DFT results

Calculations on Si: the Si(001) surface with 1 As, 1 P and 4 H added, structure 9f593d with PBEsol yield a ΔE vs. initial structure of -3.51 eV.
With PBEsol, we obtain for HfO2: polar orthorhombic HfO2 with 1 N, 1 Zr and 3 H added, and 1 Hf and 1 O removed, in charge state +2, structure 4a4cb0 a ΔE vs. initial structure of -0.12 eV.
With PBEsol, we obtain for SiC: 4H-SiC with 3 C and 1 H added, and 1 Si removed, in charge state +1, structure a91a34 a ΔE vs. initial structure of -0.54 eV.
Calculations on Al2O3: α-Al2O3 with 1 Ga and 1 O added, and 1 Al removed, structure 11329f with PBEsol yield a ΔE vs. initial structure of 0.10 eV.
With PBEsol, we obtain for SiO2: α-quartz with 1 B, 1 Na and 1 H added, and 1 O removed, in charge state +2, structure 9828ac a ΔE vs. initial structure of -3.19 eV.